Simulation summary

PbLiCl₃ [Pm, No. 6] / PBEsol / static ε_r 12